Computed values

| Compound | Symmetry | System | Method | net atomic charge from Bader analysis for one Ga atom 3.9 Å from the center of the defect [e] | net atomic charge from Bader analysis for one Ga atom 4.0 Å from the center of the defect [e] | net atomic charge from Bader analysis for one N atom 4.0 Å from the center of the defect [e] |
|---|---|---|---|---|---|---|
| wurtzite GaN | P63mc | vacancy of Ga next to a vacancy of N, charge 0 | r2SCAN | 1.62 | 1.62 | -1.60 |